r2SCAN gives CoTcN2 in P-6m2 a V/N of 10.4 Å^3/atom.
r2SCAN+U predicts that MoO2 in Pbcn has a ΔEf of -2.00 eV/atom. Experimentally, MoO2 (P21/c) has a formation enthalpy of -588.7 kJ/mol (298 K).
HSE06 predicts that LiHg30CmSe8S24 in Cm has a computed band gap of 0.64 eV.
r2SCAN gives Bi2PtO4 in P4/ncc a ρ_calc of 9.95 g cm⁻³, an energy above the convex hull of competing phases of 26 meV atom⁻¹, a cohesive energy of 4.14 eV/atom and a density of states at the Fermi level of 0.15 per eV per atom.
r2SCAN+rVV10 predicts that PbZr2SnSe2S4 in Pmn2_1 has a V/N of 24.8 Å^3/atom.
r2SCAN gives Si19C20 in P31m a ΔEf of -0.25 eV/atom.
r2SCAN predicts that D03-ordered Fe3Co has a ΔEf of -0.11 eV/atom.
r2SCAN+U gives a CuTa2O6(100) slab in Immm (remark: may be polar) a surface energy per unit area of 1.25 J/m^2.
r2SCAN+rVV10 predicts that Cs2GaTaSe4S in P2_1 has a ρ_calc of 5.11 g cm⁻³, an energy above the convex hull of competing phases of 18 meV atom⁻¹ and a cohesive energy of 4.18 eV/atom.
r2SCAN predicts that MnFeGe in Pnma has a bulk modulus B of 139 GPa.
r2SCAN+rVV10 predicts that CaSn2As2 in R-3m has a Wulff-averaged surface energy of 0.46 J/m^2, a Wulff area fraction of the main facet family of 46 %, a flatness of the equilibrium crystal shape of 1.53, a crystal elongation from the Wulff construction of 1, a Wulff shape sphericity Ψ of 0.84 and a formation energy of a 5 nm nanoparticle of -0.525 eV/atom.
r2SCAN gives a Fe9Ga(312) slab in P4/m a vacuum work function of 4.06 eV.